Computed values

Crystal; Space group; System; Theory; Result
PbTeO3; P41; -; HSE06; calculated band-gap energy 3.74 eV
NiHf6Sb2; P-62m; -; PBEsol; "shear modulus G 77 GPa; Young's modulus E 194 GPa"
Ba3Y2O6; I4/mmm; -; r2SCAN; "self-trapped hole level depth 1.38 eV; self-trapping energy EST of a hole 0.438 eV"
Ti2CuGa; P4/mmm; -; PBEsol; "density 6.60 g cm⁻³; decomposition energy ΔEd (compound minus competing phases) 31 meV/atom; total density of states (TDOS) at EF 1.27 per eV per atom"
In2Ag2Se3S; C2; -; r2SCAN; E_form -0.55 eV/atom
MoRhP; Pnma; -; r2SCAN; calculated band-gap energy 0.00 eV
K4CdO3; Cc; -; r²SCAN+rVV10; magnetic moment per atom 0.00 μB/atom
Cu3Au-type InMg3; -; -; RPA on RPBE's orbitals, for r²SCAN's lowest face; surface energy in the random phase approximation 0.63 J/m^2
Zr3AuS; Cmcm; (011) surface; r²SCAN+rVV10; surface formation energy 1.79 J/m^2
Fe5Ir7; Cmmm; -; r2SCAN; cell volume per atom 13.4 Å3/atom
FeMnY2O6; P2_1/c; -; r²SCAN+U; "density 5.65 g cm⁻³; decomposition energy ΔEd (compound minus competing phases) 20 meV/atom"
Al2Tc; I4/mmm; -; r2SCAN; cell volume per atom 14.3 Å3/atom
Al2Ru; I4/mmm; -; r2SCAN; lowest formation energy of an AB + BA antisite defect pair 3.38 eV
Y2NiGa; P21/m; -; r²SCAN+rVV10; magnetic moment per atom 0.00 μB/atom
BeGeN2; Pmc21; -; HSE06 with spin-orbit coupling where it matters, at 300 K; HSE06 electron DOS mass 0.31 m_0
Re2Fe7; P-3m1; -; r2SCAN; "largest site-resolved magnetic moment 2.79 μB; volume magnetization μ0M 1.87 T; magnitude of the spin polarization at the Fermi level 30 %; energy gain of the FM state over the most stable alternative spin configuration 18 meV per magnetic atom"